First-principles data

Formula & Space group & Case & Theory & Remark & Result \\
\hline
a-HfO2 (6.7 OH/nm²) & - & reaction O-H* + HfCp(NMe2)3 → O-Hf(C5H5)(NMe2)2* + HNMe2 (HfCp(NMe2)3 = (cyclopentadienyl)tris(dimethylamido)hafnium) at a full inhibitor layer of iodoethane (bound by EtI → C2H5* + I*; 1.7 per nm²), less one molecule per cell,, simulation cell cross-section 1.19 nm² & r²SCAN+rVV10 & one patch of a glass that a learned potential made & interatomic distance between the reacting hydrogen and nitrogen atoms at the transition state 1.33 angstrom; interatomic distance between the reacting hafnium and oxygen atoms at the transition state 3.74 angstrom; interatomic distance between the reacting oxygen and hydrogen atoms at the transition state 1.22 angstrom; interatomic distance between the reacting hafnium and nitrogen atoms at the transition state 2.19 angstrom \\
biaxially strained H-covered Si(001)-(2×1), ε = −3.0% & - & reaction Si2H6(g) + H* → SiH3* + SiH4(g) (exchange with a surface group; the molecule's Si atom gives one of its own H atoms to the leaving group, and takes the surface's) at a surface Si atom, periodic surface cell, 2.22 nm² & r²SCAN+rVV10 & - & d(Si–Si) at the TS (bond formed) 3.07 angstrom; TS bond distance Si-H, shorter of the two bonds formed in the reaction 1.56 angstrom; TS bond distance Si-H, longer of the two bonds formed in the reaction 2.24 angstrom; d(Si–Si) at the TS (bond cleaved) 2.60 angstrom; TS bond length of the shorter of the two Si–H bonds that are cleaved 1.51 angstrom; TS bond length of the longer of the two Si–H bonds that are cleaved 1.82 angstrom \\
amorphous SiO2 with 4.1 Si-CH3 groups/nm² & - & Zr atom (in a molecule with no bond to the surface; bonded to 3 N and 5 C) of intact adsorbed ZrCp(NMe2)3, adsorption density 0.69 nm⁻² & HSE06 ΔSCF on r²SCAN+rVV10 geometries & its lab check passed, but had no case like this; one small patch, and a learned potential made the glass; its calibration, in a metal, may not carry over; less sure for a transition metal in a compound & Zr 3d5/2 binding energy (referenced to the vacuum level of the adsorbate-free surface, calibrated to one measured line) 184.74 eV \\
a-Al2O3 (7.2 OH/nm²) & - & reaction C6H6N* + H2 → aniline + H* at a full inhibitor layer of aniline (bound by aniline + OH* → C6H6N* + H2O; 4.5 per nm²), at a gas pressure of 10 Pa, in a 1.11 nm² simulation cell & transition-state theory on optB88-vdW//r²SCAN+rVV10 & r2SCAN+rVV10 missed its lab check on layers' densities and losses; one patch of a glass that a learned potential made; the loss may only thin the layer; the slab has a lower form & log10 of the site-normalized net reaction rate in s⁻¹ at 150 °C, with competing channels neglected -17.9; log10 of the site-normalized net reaction rate in s⁻¹ at 250 °C, with competing channels neglected -13.9; log10 of the site-normalized net reaction rate in s⁻¹ at 350 °C, with competing channels neglected -11.2; log10 of the site-normalized net reaction rate in s⁻¹ at 450 °C, with competing channels neglected -9.3 \\
aqueous cleavage of the Ge-Si bond of Ge(OSiH3)3-SiH3 (a cluster model of SiGe under its native oxide) by water & - & neat H₂O, direct path not via an adduct, 3 added explicit H₂O & PBE0-D3(BJ)/SMD//B3LYP-D4 & this method missed its lab check & ΔG of the reactant complex vs. separated reactants (25 °C) 21.6 kJ/mol; Gibbs energy of activation Δ‡G at 25 °C referenced to the separated reactants (Ge–O bond making, Ge–Si bond breaking, hydrogen transfer) 172.7 kJ/mol; relative free energy of the product complex (PC) at 25 °C, with the sum of the isolated reactants set to zero 19.2 kJ/mol \\
hcp Ru (10-11)[1-210] symmetrical tilt grain boundary containing Sn & - & substitutional solute on the Ru site, 2.53 atoms nm⁻² & r2SCAN & - & shortest Sn–Ru interatomic distance 2.65 angstrom; Bader charge of the Sn solute 0.64 e; expansion normal to the boundary relative to the clean boundary 0.10 angstrom \\
Ta2CrB2 & P4/mbm, No. 127 & after r2SCAN structural relaxation & r²SCAN+SOC + Boltzmann transport with a constant mean free path & the same calculation in r2SCAN missed its lab check; a component's sign depends on the scattering that is assumed & normal Hall coefficient at 295 K (low field along a, negative for n-type conduction) -0.493 ×10⁻¹⁰ m³/C; ordinary weak-field Hall coefficient at 295 K with the field along the c axis (negative for electron-like carriers) -14.0 ×10⁻¹⁰ m³/C; direction-averaged initial slope dρ_H/dB of the ordinary Hall resistivity at 295 K (negative if electron-like) -5.00 ×10⁻¹⁰ m³/C \\
SrSnO3 with the perovskite structure & - & single-domain Pnma film, (001) epitaxy, isotropic in-plane strain +1%, pseudocubic b ≥ a, lattice vectors held fixed, 0 K & PBEsol & not checked against measurements & average total (electronic + ionic) dielectric constant 17.7; out-of-plane static dielectric constant 17.5; total (electronic + ionic) dielectric constant along a 17.7; static dielectric constant along b 17.7; static εr along c 17.5 \\
Rb atom dissolved interstitially in amorphous SiO2 & - & q = +1, EF = Eg/2 above the VBM, average of the lowest-energy sites of all cells & r2SCAN & not checked against measurements; a learned potential made the glass & solution energy relative to bulk Rb -2.51 eV; dissolution energy with respect to a free Rb atom -3.25 eV \\
bare, unpassivated NiSi(010) (space group No. 62, Pnma setting, b shortest) & - & C atom (in CF; bonded to F, and to 2 Si and Ni of the surface) of reacted CF2 (split into CF (on Ni and Si) and F (on Si)), adsorption density 0.89 nm⁻² & RPBE ΔSCF on r²SCAN+rVV10 geometries & not checked against measurements; the thin slab distorts; the surface is metastable, as it has a lower form; other products may be lower & ΔBE(C 1s) vs. C bonded to 2 F in gas-phase CF2, after adding the work function Φ of the adsorbate-free surface -8.98 eV \\
clean Mo(110) surface & - & surface Mo atom (bonded to 10 Mo, and to Cl and Si of the adsorbate; 0.1 Å above the adsorbate-free surface's top heavy atom) beside the adsorbed product of the step SiCl4 → SiCl3* + Cl*, adsorption density 0.89 nm⁻² & r²SCAN ΔSCF on r²SCAN+rVV10 geometries & its lab check passed, but had no case like this; the product may have lower forms & Mo 3d5/2 core-level binding energy relative to EF (calibrated against one experimental peak) 227.85 eV; binding energy offset of the molybdenum 3d5/2 photoemission peak from the substrate's own peak -0.05 eV; initial-state contribution to the Mo 3d5/2 core-level shift relative to the substrate peak 0.11 eV; Mo 3d5/2 final-state shift vs. the substrate line -0.16 eV \\
LaNi4Si & Cmmm & r2SCAN structure, axes c < a < b & LAK + Boltzmann transport with a constant mean free path & not checked against measurements & transverse Lorentz-force magnetoresistance Δρ/ρ (mean over three axes, B × MFP = 100 T nm) 1.7 %; transverse Lorentz-force magnetoresistance Δρ/ρ (mean over three axes, B × MFP = 1000 T nm) 42 %; relative resistivity change from orbital motion in a longitudinal magnetic field, averaged over three axes at Bℓ = 100 T nm 1.0 %; relative resistivity change from orbital motion in a longitudinal magnetic field, averaged over three axes at Bℓ = 1000 T nm 25 % \\